Calculated properties

HfI₄ + H₂O₂ → Hf(OOH)I₃ + HI (gas-phase protonolysis) was studied in transition-state theory with Eckart tunneling on CCSD(T)//ωB97X-D3(BJ) (remark: the same calculation in ωB97M-V missed its lab check on rates; its basis overbinds saddles with such heavy atoms, so the barrier is probably too low), where its log₁₀[k∞(100 °C)/(cm³ molec⁻¹ s⁻¹)] equals -14.1, its log₁₀[k∞(200 °C)/(cm³ molec⁻¹ s⁻¹)] equals -14.0, its log₁₀[k∞(300 °C)/(cm³ molec⁻¹ s⁻¹)] equals -14.0 and its log₁₀[k∞(400 °C)/(cm³ molec⁻¹ s⁻¹)] equals -13.9. Within r²SCAN+rVV10, the etch step *Zr + *OH + HCl(g) → *Zr-Cl + H2O(g) (HCl turning OH into H2O; once the site has reacted with 1 HCl) on bare monoclinic ZrO2(001) (1.07 nm² cell) (remark: the reference surface relaxed to a lower form; the surface is metastable, as it has a lower form) is found to have a change in perpendicular dipole moment per cell from the starting surface to the end of the step (positive towards the vacuum, any evolved gas removed) of -0.33 e Å. Within LAK on r²SCAN geometries, a Zn atom (bonded to 4 O; 3.19 Å from the defect) at an O vacancy (charge +2; the missing O was bonded to 1 In, 1 Ga and 2 Zn; nearest metals Ga at 2.1 Å, Zn at 2.4 Å, In at 2.6 Å, Zn at 2.8 Å and In at 3.1 Å) in amorphous InGaZnO_x (In/Ga/Zn molar ratio 2/1/2) (remark: such values missed their lab check; a learned potential made the glass; includes a lasting rearrangement of the glass; the sign means little, as η is near 1) is found to have a C_Q (e²qQ/h) of ⁶⁷Zn of -21.2 MHz. Within LDA on r²SCAN+rVV10 geometries, the short-circuited RuO₂(100)/Pca2_1-Hf₀.₅Zr₀.₅O₂(001)/RuO₂(100) heterostructure with each electrode terminated by its O plane (8 cation planes thick, ordered alloy, rutile RuO2 strained to fit the film, abrupt single-domain model, polarization counted from cubic fluorite, with 1/2 H added for each outermost cation at its top interface, polarized away from the top interface) (remark: not checked against measurements; sensitive to spin; sensitive to spin in the reference capacitor; the reference film became distorted at an interface) is found to have an electron barrier shift ΔΦe at the upper interface (nonstoichiometric minus stoichiometric) of -0.56 eV. Within r2SCAN, a complex of substitutional carbon and substitutional indium in α-germanium (at the measured lattice, charge -1, C3v symmetry, atom: the defect's C, with 3 Ge and 1 In as neighbours) is found to have a single-atom spring constant k_max along the stiffest direction with all other atoms clamped of 12.3 eV/Å², a middle eigenvalue of the on-site force-constant matrix with all other atoms held fixed of 12.3 eV/Å² and a minimum principal value of the onsite force-constant tensor Φii (all other atoms clamped) of 11.1 eV/Å². Within RPBE, Mg at the Rh(111)/β-Si₃N₄(0001) coincidence interface (one solute atom per 1.56 nm², matched at 25:3 surface cells, rotated by 30°, Si3N4 strained by 2% and 2%) (remark: not checked against measurements; an idealized interface, with no sites tried inside the Si3N4) is found to have an energy change on moving the solute from a substitutional site in bulk Rh to the most stable segregation site of -0.68 eV. Within DD-r²SCAN, interstitial Fe in alpha-Al2O3 (R-3c) (net spin 2 μB at charge +4 and 1 μB at charge +3) (remark: an unsure charge correction) is found to have a (4+/3+) defect level above the top of the valence band of 0.93 eV and a (4+/3+) defect level below the bottom of the conduction band of 9.22 eV. Within r²SCAN molecular dynamics, the recoil ejection of Hf from the surface of hydroxylated monoclinic HfO2(-111), with 2.3 terminal OH and 2.3 bridging OH per nm² (kick along the outward normal to the Hf atom, which has 6 Hf-O bonds to the surface and lies 2.28 Å below the highest atom, 1.31 nm² cell at 0 K, one trajectory after a recoil of 22.24 eV, the departing fragment being the kicked atoms with any ligands that hung on them, less any that have broken away) (remark: may be off, as the trajectory didn't conserve energy well) is found to have a drag-back force on the escaping fragment at 11.8 fs of 6.97 eV/Å, a drag-back force on the escaping fragment at 22.3 fs of 7.98 eV/Å, a drag-back force on the escaping fragment at 34.3 fs of 7.62 eV/Å, a drag-back force on the escaping fragment at 49.3 fs of 5.05 eV/Å, a drag-back force on the escaping fragment at 65.8 fs of 3.71 eV/Å and a drag-back force on the escaping fragment at 85.3 fs of 5.71 eV/Å. Within PBEsol on HSE06 geometries, an N vacancy (charge 0; spin moment 1 μB; 1.6 Å into the GaN from the interface at the Ga face (0001) of GaN; nearest its centre are Ga at 1.9 Å, Ga at 1.9 Å and Ga at 1.9 Å) in a stack of pseudomorphic Al0.25Ga0.75N on GaN(0001) (remark: atoms' shifts narrowly missed their lab check; one small model of the interface; the alloy is an ordered stand-in) is found to have a change in Ga 2p binding energy on introducing the defect (initial-state model, 3-atom average for the lower-valued of 2 kinds of site 1.9 Å from the defect centre) of 0.34 eV, a defect-induced chemical shift of the gallium 2p binding energy (initial state, one atom, higher-valued of 2 environments at 1.9 Å from the defect centre) of 0.38 eV, a defect-induced ΔEB(N 1s) (initial state, averaged over 5 atoms 3.1 Å from the defect center) of 0.14 eV, a defect-induced ΔEB(N 1s) (initial state, averaged over 6 atoms 3.2 Å from the defect center) of 0.01 eV, an initial-state shift in the 2p binding energy of one gallium atom caused by the defect centered 3.2 Å away of -0.01 eV and an initial-state shift in the 1s binding energy of one nitrogen atom caused by the defect centered 3.3 Å away of -0.04 eV. Within r2SCAN, an O atom (bonded to 2 Ga and 1 Zn; 3.31 Å from the defect) at an O vacancy (charge 0; the missing O was bonded to 1 Ga and 3 Zn; nearest metals Zn at 1.5 Å, Ga at 2.2 Å, Zn at 2.4 Å, Zn at 2.6 Å and Ga at 3.1 Å) in amorphous In-Ga-Zn oxide (In:Ga:Zn = 1:3:6) (remark: not checked against measurements; a learned potential made the glass; it may ionize in a larger cell; with the core hole its sign may differ) is found to have an initial-state O 1s core-level binding energy shift relative to the O average in the defect-free film of -0.19 eV and an initial-state oxygen 1s core-electron binding energy minus that of the same atom without the defect of -0.10 eV. Within rev-vdW-DF2, the band of the Ga-O stretch of O bonded to Ga and Si (mixed with the Si-O stretch of O bonded to Ga and Si; one mode per cell) at the reacting site after the step O-H* + SiMe3(NMe2) → O-SiMe3* + HNMe2 on GaAs(110) with all Ga on-top sites singly occupied by OH and all As on-top sites by H (1.4 nm² cell) (remark: not checked against measurements; the product may have lower forms) is found to have an infrared intensity per cell for polarization perpendicular to the surface of 0.2 km/mol. Within HISS, a complex of tungsten replacing hafnium and a hydrogen interstitial defect in ordered Hf₀.₅Zr₀.₅O₂ (Pc, #7) (net spin 1 μB at charge 0 and 2 μB at charge -1, in a metastable form at charge -1) (remark: the host also self-traps holes; such values missed their lab check) is found to have a vertical optical emission energy, defect to valence band, charge -1 before capture of 3.20 eV. Within HSE06, Hf on La's site next to Zr on La's site in hexagonal La2O3 (P-3m1) (charge +1, spin 1/2, about Cs symmetry, nucleus: O with 1 Zr at 2.07 Å and 3 La at 2.40 to 2.44 Å, 2.07 Å from the atom with the most spin, mean of 2 alike) (remark: this charge is never the stable one) is found to have a ¹⁷O A-tensor eigenvalue of smallest magnitude of 1.35 MHz, a ¹⁷O principal hyperfine coupling constant (middle by magnitude) of 1.69 MHz, a ¹⁷O A-tensor eigenvalue of largest magnitude of -12.3 MHz and an A_iso^core(¹⁷O) of 3.16 MHz. the reaction SiH2I2* → SiH2I* + I* on Si-terminated NiSi2(111) precovered with 8.7 Cl per nm² (1.15 nm² cell) was studied in r²SCAN+rVV10//rev-vdW-DF2 (remark: not checked against measurements; the surface itself rearranges; the layer rearranges into a higher form than its reference, and a lower one may exist; an adsorbed state may be short-lived), where its energy change of the surface reaction, each species adsorbed on its own equals 1.64 eV. Within HSE06 on r²SCAN+rVV10 geometries, monoclinic (P21/c) HfO2 with Y on 12.5% of the cation sites and compensating vacancies on 3.12% of the O sites (clamped to the polar phase's (001) plane at +2% biaxial strain, in its own lowest orientation, one quasi-random Hf28Y4O62 cell) (remark: not checked against measurements) is found to have a computed band gap (counting any defect levels) of 5.28 eV. An O atom (bonded to 1 Ga and 2 Zn; 2.54 Å from the defect) at interstitial H (charge -1; as H on metal; nearest metals Zn at 1.6 Å, Zn at 1.7 Å, Zn at 2.8 Å, Zn at 3.1 Å and Zn at 3.2 Å) in amorphous Ga-Zn oxide (Ga:Zn = 1:5) was studied in r2SCAN (remark: such values missed their lab check; a learned potential made the glass; usually not the lowest form at this charge; includes a lasting rearrangement of the glass; the sign means little, as η is near 1), where its oxygen-17 quadrupolar coupling C_Q equals -4.18 MHz and its EFG asymmetry parameter η equals 0.97. Within RPBE ΔSCF on r²SCAN+rVV10 geometries, an Al atom (bonded to 3 N, and to Ir of the surface) of intact adsorbed Al(NMe2)3 on adsorbate-free Ir(111) (coverage 0.98 per nm²) (remark: its lab check passed, but had no case like this; its calibration, in a metal, may not carry over) is found to have a binding energy of the Al 2p3/2 photoemission line (zero at the Fermi level, calibrated using one measured line) of 72.52 eV. An O atom (bonded to 1 H at 1.00 Å, 1 Zn at 1.97 Å, 1 Ga at 2.02 Å and 1 In at 2.35 Å; bonded to the added H; 1.6 Å into the amorphous In3GaZn2O8 from the interface) at an O vacancy with added H (charge +3; 0.9 Å into the amorphous In3GaZn2O8 from the interface) in a stack of amorphous Al2O3 on amorphous In3GaZn2O8 was studied in r²SCAN ΔSCF on HSE06 geometries (remark: atoms' shifts narrowly missed their lab check; one small model of the interface; includes a wider rearrangement of the stack; atoms move off their sites; the passivant doesn't stay bonded at the defect), where its core-level shift (CLS) of O 1s from its mean binding energy inside the pristine (defect-free) amorphous In₃GaZn₂O₈ equals 2.11 eV. Within PBEsol, Si,Sn:HfO₂, orthorhombic Pbcn, 6.25% Si + 6.25% Sn on cation sites (stress-free, one quasi-random Hf28Si2Sn2O64 cell) (remark: not checked against measurements) is found to have a shortest pseudocubic lattice parameter of 4.874 angstrom, an intermediate-length cell edge in the pseudocubic setting of 5.140 angstrom and a largest of the three pseudocubic cell lengths of 5.632 angstrom. One HCl molecule in amorphous SiO2 of ordinary density, built by bond switching (at one cell's lowest site, centred 3.18 Å from the nearest atom of the undisturbed glass, closest contact H to O 1.93 Å) was studied in r²SCAN on r²SCAN+rVV10 geometries (remark: not checked against measurements; the glass is a bond-switching model), where its incorporation energy relative to the isolated gas species (negative if bound) equals -0.20 eV. the fragmentation of gas-phase Fe(CO)₄(PF₃)⁺ to CO⁺ and neutral Fe(CO)₃(PF₃) was studied in ωB97M-V//ωB97X-D3(BJ) (remark: not checked against measurements; the double hybrid and the other functionals disagree; a ground state's spin is unsure), where its fragmentation energy at 0 K equals 8.21 eV. the gas-phase protolysis InClI2 + HI → InI3 + HCl was studied in r²SCAN-D4//ωB97X-D3(BJ) (remark: the same calculation in ωB97M-V missed its lab check on activation energies; the saddle lies below the separated products), where its enthalpy barrier at 298 K with respect to the free reactants on the singlet potential energy surface equals -29.4 kJ/mol. Within ωB97M-V//ωB97X-D3(BJ), an intermediate of the gas-phase ligand exchange Cu(acac)2 + Al(C2H5)3 → Cu(C2H5)(acac) + Al(C2H5)2(acac) (doublet, with both the old and the new bonds; acac: acetylacetonate) (remark: not checked against measurements) is found to have an enthalpy relative to the separated reactants at 298 K of -92.2 kJ/mol. Within HSE06, Pd migration by the interstitial mechanism in HfSiO4 (I41/amd) (path: the lowest for long-range travel along one line, charge +2) (remark: not checked against measurements) is found to have a diffusion energy barrier of 0.92 eV, a migration volume ΔVm = ∂Em/∂P of 0.4 Å³, a biaxial strain sensitivity of the activation energy for migration, (001) plane, tension positive of -36 meV/% and a strain derivative of the migration barrier for uniaxial stress along [100] (tensile strain positive) of -17 meV/%.